First-principles data

crystal	symmetry	method	reflectance (450 nm) [%]	reflectance (550 nm) [%]	reflectance (633 nm) [%]	reflectance (650 nm) [%]
cubic ZnAuRhMg	F-43m	r²SCAN	40	49	59	60
rhombohedral Fe12As5	R32	r²SCAN	50	53	56	57
orthorhombic Ga3RhScY2Si2	Amm2	r²SCAN	53	47	51	52
hexagonal Ta3Ti2Ge3	P63/mcm	r²SCAN	48	55	50	50
hexagonal Zn3Au2Ca	P6/mmm	r²SCAN	73	78	83	84
LaIrAl2	Cmcm	r²SCAN	47	51	53	53
orthorhombic In2AuMg5	Pbam	r²SCAN	82	82	82	82
tetragonal ZnRu4Y5	P4/mmm	r²SCAN	38	46	50	51
tetragonal Ga6AuSr	P4/mmm	r²SCAN	59	56	54	54
tetragonal Ir4TiY2Ge3	P-4m2	r²SCAN	47	46	44	44
monoclinic Cu4Pd2Sr3	C2/m	r²SCAN	47	46	47	47
Zr2GaC	R3m	r²SCAN	43	42	44	45